DFT results

r2SCAN on HSE06 geometries run on zinc-blende AsGa, S–O defect pair (S_As–O_As), charge +1, spin 1/2, about Cs symmetry, nucleus: As with 4 Ga at 2.45 to 2.47 Å, 10.12 Å from the atom with the most spin (remark: this charge is never the stable one; the isotropic part lacks core polarization; in a test radical the isotropic part was over 25% off the all-electron value) finished: A_iso(⁷⁵As) = 7.32 MHz, ⁷⁵As anisotropic HFCC (A∥ − A_iso)/2 = 1.73 MHz